Computed values

According to B3LYP-D4/C-PCM, the second transition state in the aqueous cleavage of the Si-N bond of SiH(NH2)2-NHSiH3 (a cluster model of hydrogen-rich nitride or polysilazane) by acid hydrolysis with H3O⁺ (3 further explicit waters, etchant at 1 mol/L, associative path; at this point: H transfer) has a length of the Si–N bond to the leaving group of 1.733 Å and an unsigned wavenumber of the imaginary mode of 566 1/cm.
At the B3LYP-D4/C-PCM level, the third transition state in the aqueous cleavage of the Si-N bond of Si(NH2)2(OH)-NHSiH3 (a cluster model of silicon nitride) by HO2⁻ (keeping its O-O bond) (3 further explicit waters, etchant at 1 mol/L, associative path; at this point: Si-N breaks) shows a length of the Si–N bond to the leaving group of 2.400 Å and an unsigned wavenumber of the imaginary mode of 141 1/cm.
At the B3LYP-D4/C-PCM level, the third intermediate in the aqueous cleavage of the Si-N bond of Si(SiH3)(NH2)2-NHSiH3 (a cluster model of silicon-rich nitride) by H3PO4 (3 further explicit waters, etchant at 1 mol/L, associative path; at this point: adduct) shows a length of the Si–N bond to the leaving group of 2.030 Å, a new-bond length d(Si–O) of 1.672 Å and an entering group–reaction centre–leaving group bond angle of 85 deg.
According to B3LYP-D4/C-PCM, the fourth intermediate in the aqueous cleavage of the Si-N bond of SiF3-N(SiH3)2 (a cluster model of silicon nitride) by HF with acetic acid (3 further explicit waters, etchant at 1 mol/L, its parts already together, associative path; at this point: adduct) has a length of the Si–N bond to the leaving group of 2.022 Å, a new-bond length d(Si–O) of 1.756 Å and an entering group–reaction centre–leaving group bond angle of 88 deg.
According to ωB97X-D3(BJ), the reactant complex of the gas-phase reaction Si(CH3)2(N(CH3)2)2 + SiF(OH)(OSiH3)2 → Si(CH3)2(N(CH3)2)(OSiF(OSiH3)2) + HN(CH3)2 (singlet; second reactant: a molecular model of a silanol beside a fluoride; surface modeled: silica) has an interatomic distance R(Si-N) for the bond cleaved during the reaction of 1.77 Å, a Mayer bond order (MBO) of the Si–N bond cleaved during the reaction of 0.91, an interatomic distance R(H-O) for the bond cleaved during the reaction of 1.01 Å, a Mayer bond order (MBO) of the H–O bond cleaved during the reaction of 0.82, a Si–O distance (bond formed in the reaction) of 3.53 Å and a silicon-oxygen bond order from Mayer analysis for the bond that the reaction forms of 0.04.
At the B3LYP-D4/C-PCM level, the third transition state in the aqueous cleavage of the Si-N bond of Si(NH2)3-NH2 (a cluster model of silicon nitride) by NH2O⁻ (3 further explicit waters, etchant at 1 mol/L, associative path; at this point: Si-N breaks) shows a length of the Si–N bond to the leaving group of 2.768 Å and an unsigned wavenumber of the imaginary mode of 104 1/cm.
According to B3LYP-D4/C-PCM, the second intermediate in the aqueous cleavage of the Si-N bond of Si(NH2)3-NH2 (a cluster model of silicon nitride) by acid hydrolysis with H3O⁺ (3 further explicit waters, etchant at 1 mol/L, associative path; at this point: adduct) has a length of the Si–N bond to the leaving group of 1.975 Å, a new-bond length d(Si–O) of 1.662 Å and an entering group–reaction centre–leaving group bond angle of 87 deg.
At the B3LYP-D4/C-PCM level, TS3 for Si–N cleavage in Si(NHSiH3)F2-NHSiH3 (Si3N4 cluster model) by HF2⁻ in water (3 further explicit waters, etchant at 1 mol/L, associative path; at this point: Si-F forms) shows a length of the Si–N bond to the leaving group of 1.724 Å, an unsigned wavenumber of the imaginary mode of 85 1/cm, a d(Si–F) of the forming bond of 2.750 Å and a ∠(forming bond, bond to LG) of 176 deg.
At the B3LYP-D4/C-PCM level, the first saddle point along the path for aqueous-phase Si–N cleavage by HF2⁻ in a Si(NH2)2F–NHSiH3 cluster representing silicon nitride (3 further explicit waters, etchant at 1 mol/L, associative path; at this point: Si-F forms) shows a length of the Si–N bond to the leaving group of 1.687 Å, an unsigned wavenumber of the imaginary mode of 83 1/cm, a d(Si–F) of the forming bond of 2.679 Å and a ∠(forming bond, bond to LG) of 81 deg.
According to B3LYP-D4/C-PCM, the fourth intermediate in the aqueous cleavage of the Si-N bond of Si(NHSiH3)2(NH2)-NH2 (a cluster model of silicon nitride) by water (helped by H3PO4) (3 further explicit waters, etchant at 1 mol/L, associative path; at this point: adduct) has a length of the Si–N bond to the leaving group of 1.979 Å.
At the B3LYP-D4/C-PCM level, the intermediate in the aqueous cleavage of the Si-N bond of Si(OH)2-NH in the ring Si(OH)2NH(SiH2NH)2 (a cluster model of silicon nitride) by HF2⁻ (3 further explicit waters, etchant at 1 mol/L, associative path; at this point: adduct) shows a length of the Si–N bond to the leaving group of 1.978 Å, a new-bond length d(Si–F) of 1.722 Å and an entering group–reaction centre–leaving group bond angle of 175 deg.
According to B3LYP-D4/C-PCM, the first transition state in the aqueous cleavage of the Si-N bond of Si(CH3)2(NH2)-NHSiH3 (a cluster model of SiCN) by F⁻ (3 further explicit waters, etchant at 1 mol/L, associative path; at this point: Si-F forms) has a length of the Si–N bond to the leaving group of 1.834 Å, an unsigned wavenumber of the imaginary mode of 123 1/cm, a d(Si–F) of the forming bond of 2.238 Å and a ∠(forming bond, bond to LG) of 172 deg.